Calculated properties

CdZn3Hg2S5Se in Cm, no. 8, +3.6% biaxial (001) strain at constant perpendicular cell length
functional: PET-MAD-S 1.6+D3(BJ) (machine-learned potential)
energy relative to the unstrained cell: 25.66 meV/atom
mean in-plane stress, positive in tension: 4.659 GPa

W3MoS3Se5 in P3m1, no. 156, +2% biaxial (0001) strain at constant perpendicular cell length
functional: r2SCAN+D3(BJ)
energy relative to the unstrained cell: 12.48 meV/atom
mean in-plane stress, positive in tension: 4.927 GPa

Co2ZnSn in Fm-3m, no. 225, (110) biaxial strain, ε = +0.8%
functional: PET-OMat-S (machine-learned potential)
energy relative to the unstrained cell: 1.317 meV/atom
mean in-plane stress, positive in tension: 1.908 GPa

Cd2Hg3S3Se2 in Imm2, -2.4% biaxial strain in the (001) plane
functional: PET-OMat-S (machine-learned potential)
energy relative to the unstrained cell: 4.447 meV/atom
mean in-plane stress, positive in tension: -1.059 GPa